DFT results

(101)-oriented anatase-phase TiO₂ with HBr adsorbed on its previously bare surface at an areal density of 1.7 nm⁻², 1.16 nm² cell / r2SCAN+rVV10 (remark: from a provisional projection) / mean ICOHP of the intact O–Ti back bonds before modification, for surface O bonded to 1 H of the added atoms -5.92 eV / final-state average ICOHP of the unbroken back bonds to Ti of surface O atoms having 1 added H neighbours -3.78 eV
AlFI(ads) → AlI(ads) + F(ads) on CoAl(110) with mixed Al/Co termination / r2SCAN+rVV10//rev-vdW-DF2 (remark: this method puts whole depositions too far uphill; a bond is so stretched that an adsorbate may be little more than its pieces; the slab's lower magnetic state isn't used) / reaction energy with each species adsorbed separately 1.40 eV
(110)-twinned MnP-type NiSi with Si replaced by W at the twin boundary, 1.47 solute atoms per nm² / r2SCAN / minimum W-Si distance 2.41 Å / minimum W-Ni distance 2.45 Å / QTAIM (Bader) atomic charge of the W solute 0.64 e / segregation-induced normal expansion of the grain boundary, relative to the undecorated boundary 0.06 Å
amorphous multicomponent oxide with In, Ga and Zn cations in a mole ratio of 2:1:1, O atom (bonded to 1 In, 1 Ga and 1 Zn; to 2 In and 1 Zn without the defect; 2.48 Å from the defect) at an O vacancy holding one H (charge -1; as H on metal; the missing O was bonded to 1 In and 2 Ga; nearest metals Ga at 1.8 Å, In at 2.1 Å, Ga at 2.7 Å, In at 3.2 Å and Zn at 3.3 Å) / HSE06 on r2SCAN geometries (remark: such values missed their lab check; a learned potential made the glass; it may ionize in a larger cell; metals trap two of the electrons, and in HSE06 such forms are almost never as stable as charge +1; includes a lasting rearrangement of the glass) / C_Q(¹⁷O) -3.70 MHz
the gas-phase abstraction NbI5 + CH3 → NbI4 + CH3I / transition-state theory with Eckart tunneling on ωB97M-V//ωB97X-D3(BJ) (remark: not checked against measurements; overstated, as the saddle lies below the reactants) / log10 of the high-pressure-limit rate constant (cm³ molecule⁻¹ s⁻¹) at 100 °C -12.2 / log10 of the high-pressure-limit rate constant (cm³ molecule⁻¹ s⁻¹) at 200 °C -12.1 / log10 of the high-pressure-limit rate constant (cm³ molecule⁻¹ s⁻¹) at 300 °C -12.1 / log10 of the high-pressure-limit rate constant (cm³ molecule⁻¹ s⁻¹) at 400 °C -12.0
the gas-phase dissociative electron attachment e⁻ + YI2(OH) → YI2⁻ + OH / B2GP-PLYP-D3(BJ)//ωB97X-D3(BJ) (remark: not checked against measurements) / minimum energy thermochemically required for the reaction at 0 K 3.78 eV
unsupported 8-cation-layer HfO₂ (011) slab cleaved from the antipolar Pbca phase, indexed on a 10.0 × 5.2 × 5.0 Å cell, bare / r2SCAN+rVV10 (remark: not checked against measurements) / mean Bader charge of the cations in cation layer 1, counted inward from the surface and averaged over the two faces 2.57 e / mean Bader charge of the cations in cation layer 2, counted inward from the surface and averaged over the two faces 2.64 e / mean Bader charge of the cations in cation layer 3, counted inward from the surface and averaged over the two faces 2.66 e / mean Bader charge of the cations in cation layer 4, counted inward from the surface and averaged over the two faces 2.66 e
the reaction SiH3N(CH3)2* → SiH2N(CH3)2* + H* on Si-terminated TaSi2(10-12) / harmonic transition-state theory on RPBE//rev-vdW-DF2 / 200 °C forward rate constant, log10(k/s⁻¹) 12.4 / 300 °C forward rate constant, log10(k/s⁻¹) 12.5 / 400 °C forward rate constant, log10(k/s⁻¹) 12.7 / log10 of the reverse rate constant in s⁻¹ at 300 °C, per site at unit coverages 8.1 / log10 of the reactive sticking coefficient at 300 °C -2.4
atomic carbon adsorbed as a layer on W(110), 1.14 nm² cell / RPBE//rev-vdW-DF2 / average formation energy per adsorbate at a coverage of 0.9 nm⁻², relative to gas-phase CH₄ and H₂ 1.11 eV / average formation energy per adsorbate at a coverage of 3.5 nm⁻², relative to gas-phase CH₄ and H₂ 1.07 eV
gaseous GeHMe2Cl, name: chlorodimethylgermane / ωB97X-D3(BJ) / net Hirshfeld charge on the Ge atom 0.39 e / Hirshfeld charge of the monatomic H ligand on the Ge center -0.06 e / net Hirshfeld charge of each methyl (CH3) ligand -0.06 e / net Hirshfeld charge on the Cl atom -0.20 e
amorphous SiO₂ film surface with an areal OH density of 4.1/nm², reaction O-H* + Hf(MeCp)2Me2 → O-Hf(MeCp)2Me* + CH4 (Hf(MeCp)2Me2 = dimethylbis(methylcyclopentadienyl)hafnium) at a full inhibitor layer of acetic acid (bound by AcOH + OH* → C2H3O2* + H2O; 3.4 per nm²), 1.45 nm² cell / r2SCAN+rVV10 (remark: one patch of a glass that a learned potential made; the slab has a lower form) / Bader net atomic charge of the reacting O at the saddle point -1.52 e / Bader net atomic charge of the reacting H at the saddle point 0.51 e / Bader net atomic charge of the reacting Hf at the saddle point 2.24 e / Bader net atomic charge of the reacting C at the saddle point -0.49 e
the reaction HF* → F* + H* on Mo(110) / optB88-vdW//rev-vdW-DF2 (remark: not checked against measurements) / reaction energy with each species adsorbed separately -1.73 eV
otherwise clean Si(001)-2×1, with its top three layers of Ge, reaction Cl* + H* → HCl(g) (recombinative desorption) at neighbouring atoms of two dimers in one row (Ge-Cl and Ge-H), 2.36 nm² cell / r2SCAN+rVV10 (remark: not checked against measurements; a state with two lone dangling bonds may have a lower, spin-polarized form) / energy change of reaction, final state = separated products 1.71 eV / reaction energy to the adsorbed products, before desorption 1.27 eV / E_des of the gaseous product 0.44 eV
one Au atom on free-standing monolayer 1H-MoS₂ with one S vacancy in the top face, under 6% biaxial tensile strain, where it lands from below / r2SCAN+rVV10 / net atomic charge of Au from Bader analysis 0.06 e / m_Hirshfeld(Au) 0.03 μ_B / total magnetic moment 1 μ_B / shortest Au-S distance 2.25 Å
single aluminum solute atom on a substitutional site 3.7 Å below the (100) surface of rhodium / r2SCAN+rVV10 on rescaled rev-vdW-DF2 geometries (remark: the same calculation in rev-vdW-DF2 missed its lab check on pure metals) / substitution energy of Al for Rh relative to bulk Al and bulk Rh -1.74 eV
surface reaction Si₂H₆(ad) → 2 SiH₃(ad) on the Si-terminated (011) face of PtSi (lattice constants b < a < c) / rev-vdW-DF2 (remark: not checked against measurements) / reaction energy with each species adsorbed separately -1.56 eV
clean (111) facet of Cu₂O, ordered monolayer of the thiol C8H18S (R-SH → RS* + H*, R = octyl, H* on a surface anion), 3.23 molecules per nm², 1 per cell / rev-vdW-DF2 (remark: a non-stoichiometric surface may be more stable; includes a rearrangement of the surface) / number of gauche torsions along the tails, Ng 0 per cell / mean number of surface anchoring bonds 2 per molecule / average distance from the adsorbate's S to the surface Cu atoms it is bonded to 2.19 Å
SiH3Br adsorbed on Si-terminated tetragonal MoSi2(112) / optB88-vdW//rev-vdW-DF2 (remark: the same calculation in rev-vdW-DF2 missed its lab check on binding energies) / ΔG of adsorption at 200 °C and a pressure of 10 Pa, harmonic adsorbate model 0.67 eV / ΔG of adsorption at 300 °C and a pressure of 10 Pa, harmonic adsorbate model 0.89 eV / ΔG of adsorption at 400 °C and a pressure of 10 Pa, harmonic adsorbate model 1.11 eV
EtOH adsorbed on bare Ge(100), with buckled dimers (p(2×2)), coverage 0.78 per nm², intact / RPA+rSE@PBEsol//r2SCAN+rVV10 (remark: this method missed its lab check) / ΔE_ads (negative means binding) -0.93 eV
amorphous multicomponent oxide with In, Ga and Zn cations in a mole ratio of 1:2:1, O atom (neighbours Ga at 1.83 Å (which has 4 O), Zn at 1.95 Å (4 O), In at 2.21 Å (6 O), Zn at 2.26 Å (4 O); 2.95 Å from the defect) at an O vacancy (charge 0; the missing O was bonded to 1 In, 1 Ga and 1 Zn; nearest metals Ga at 1.6 Å, Zn at 1.8 Å, In at 2.0 Å, Zn at 3.4 Å and Ga at 3.5 Å), 1 eV broadening, energy scale calibrated to ZnO's measured peak / r2SCAN with a full core hole (remark: such values missed their lab check; a learned potential made the glass) / oxygen K-edge XAS onset (0.25 Mb cross-section threshold) 532.11 eV / intensity-weighted mean energy of the O K-edge absorption (528–548 eV) 538.64 eV / O K-edge NEXAFS peak position (1st of 4) 533.6 eV / E_peak (O K-edge XAS, 2nd of 4 peaks) 535.3 eV / photon energy at the 3rd of 4 O K-edge absorption maxima 537.7 eV / O K-edge XAS peak position (4th of 4 peaks) 539.5 eV
clean Ru(0001), butyl(dimethylamino)dimethylsilane adsorbed, 1.01 nm² cell / optB88-vdW//r2SCAN+rVV10 (remark: not checked against measurements; crowded by its periodic images) / non-dissociative adsorption energy (negative if bound) -1.52 eV
Be-substituted rocksalt MgO (2 Be_Mg per 16-f.u. cell), one quasi-random cell, (001) film clamped to the lattice of TiN, space group P1, pseudocubic axes a ≤ b, single domain at 0 K and fixed strain / r2SCAN+rVV10 with PBEsol's Born charges and ε∞ (remark: not checked against measurements; r2SCAN+rVV10 misses the rise in permittivity seen in real (Be,Mg)O films) / secant permittivity along the film normal between ±1 MV/cm 8.63 / through-thickness polarization induced by a 1 MV/cm field (polarity with the weaker response) 0.68 μC/cm2 / stored energy density at an out-of-plane field of 1 MV/cm in the stiffer direction 0.33 J/cm³
a-In-Ga-O (cation ratio In:Ga = 1:1), O atom (bonded to 2 In and 1 Ga; 3.79 Å from the defect) at an O vacancy (charge +2; the missing O was bonded to 3 In and 1 Ga; nearest metals In at 2.2 Å, Ga at 2.3 Å, In at 2.5 Å, In at 2.6 Å and Ga at 3.8 Å) / r2SCAN (remark: such values missed their lab check; a learned potential made the glass) / C_Q(¹⁷O) 4.66 MHz / asymmetry parameter η of the electric field gradient tensor 0.46
aqueous cleavage of the Si-H bond of Si(NH2)3-H (a cluster model of hydrogen-rich nitride or polysilazane) by water, 3 further explicit waters, in pure water, associative path / LC-ωPBE-D3(BJ)/SMD//B3LYP-D4 (remark: this method missed its lab check) / Gibbs free energy of association of the separated reactants into the reactant complex at 25 °C 11.8 kJ/mol / ΔG at 25 °C from the separated reactants to the first transition state (Si–O bond formation with hydrogen transfer) 68.2 kJ/mol / ΔG of the first intermediate (adduct) vs. separated reactants at 25 °C -14.3 kJ/mol / free energy of the second transition state (Si-O bond formation with 2 hydrogen transfers) with respect to the isolated reactants at 25 °C 55.3 kJ/mol / second-intermediate free energy referenced to the free reactants (adduct, 25 °C) -23.2 kJ/mol / free energy of the third transition state (Si-H bond breaking) with respect to the isolated reactants at 25 °C 49.0 kJ/mol